Computed values

monoclinic PbSr2Ba2GeS8 in Pm was studied in PBEsol (remark: doubtful: the cell and its end members may not have kept one structure), where its mixing energy relative to BaSrGeS4 and BaSrPbS4 in the P21/m structure equals 9.088 meV atom⁻¹.